Calculations on Cr1 O6 Te1 Yb1 (P-31c, No. 163) with r2SCAN+U yield a net magnetization of 0.00 μB/atom.